DFT results

formula & symmetry & system & method & third-order anharmonic force in classically sampled thermal configurations as a percent of the harmonic force & percent 4-phonon contribution to τ⁻¹ of heat-carrying phonons & Wigner coherence term as a percentage of total κ_L \\
\hline
Zn2Sn2As3P & C2 & at 300 K & r²SCAN+rVV10 & 18 & 10 & 1 \\
HfP2S6 & R3 & at 300 K & r²SCAN+rVV10 & 16 & 6 & 1 \\
thiospinel CuFeCr4S8 & - & at 600 K & r²SCAN & 24 & 10 & 4 \\
ZnRh2Se4 & Fd-3m & at 300 K & r²SCAN & 15 & 4 & 2 \\
CdZnGe2P4 & I-4 & at 600 K & r²SCAN & 23 & 17 & 2 \\
K2MnS2 & Ibam & at 300 K & r²SCAN+rVV10 & 24 & 11 & 10 \\
tetragonal lithium metaborate & - & at 300 K & r²SCAN & 11 & 4 & 1 \\
θ-alumina & C2/m & at 300 K & r²SCAN & 12 & 3 & 1 \\
alpha-praseodymium metaborate & - & at 600 K & r²SCAN & 17 & 17 & 19 \\
VOCl & Pmmn & at 300 K & r²SCAN+U+rVV10 & 16 & 21 & 1 \\
gadolinium hafnate & C2/m & at 300 K & r²SCAN & 15 & 10 & 5 \\
BaGaAlS4 & P4/nbm & at 300 K & r²SCAN+rVV10 & 17 & 7 & 3 \\
Al2AsP & I-42d & at 300 K & r²SCAN & 16 & 6 & 0.00 \\
MgZnV4O10 & Amm2 & at 600 K & r²SCAN+U & 22 & 34 & 31 \\
Ba2Sn3O8 & C2/m & at 300 K & r²SCAN & 15 & 3 & 3 \\
tritin tetroxide & P42/mbc & at 600 K & r²SCAN & 24 & 13 & 12 \\
Y2ZrO5 & Pnma & at 300 K & r²SCAN & 11 & 4 & 10 \\
SrCaCrF7 & Pnma & at 300 K & r²SCAN+U & 19 & 19 & 39 \\
Cs2LiNbS4 & P-1 & at 300 K & r²SCAN+rVV10 & 19 & 19 & 22 \\
tau-manganese aluminum & - & at 300 K & r²SCAN & 15 & 9 & 0.00 \\
InIrSe3 & C2/m & at 600 K & r²SCAN & 22 & 12 & 4 \\
zinc silicate-V & - & at 600 K & r²SCAN & 20 & 17 & 35 \\
Cu2MgCr4S8 & R-3m & at 300 K & r²SCAN & 16 & 14 & 13 \\
double perovskite La2MgGeO6 & - & at 300 K & r²SCAN & 13 & 15 & 13 \\